Calculated properties

A neutral In vacancy (next to 1 N) in In3NP2 [P3m1] (under +0.8% of biaxial strain in the (0001) plane ({111} on the underlying cubic axes), 24-atom cell) was studied in PBEsol, where its maximum displacement of a host atom from its unrelaxed position equals 0.391 Å.
Within PBEsol, the (1 0 0) face of ordered Ta0.5Nb0.5C [P4/nmm] (4.7 Å film) is found to have a density of states within about 0.2 eV of the Fermi energy of 0.685 states/eV per atom.